{"formula": "O vacancy close to the o-HfO2(100)/a-SiO2 heterointerface", "case": "4.6 Å into the amorphous SiO2 from interface 2, at a site bonded to 2 Si", "xc": "r²SCAN", "remark": "one site in one model; a metastable level in HSE06; not converged with the cell's size; the same calculation in HSE06 missed its lab check", "ε(+2/+1) − E_VBM (orthorhombic HfO2) [eV]": 2.71}